r2SCAN meta-GGA run on PbF4 (I4/mmm) finished: mean voltage with Li down to 1.5 V = 3.77 V, capacity for Li down to 1.5 V = 379 mAh/g, change of volume with Li down to 1.5 V = 29 %
r2SCAN+U run on Ni3(PO4)2 (nickel phosphate) (Cmce, No. 64) finished: mean voltage with Li down to 1.5 V = 2.77 V, capacity for Li down to 1.5 V = 439 mAh/g, change of volume with Li down to 1.5 V = 47 %, share of the capacity that fully reducing Ni could supply = 100 %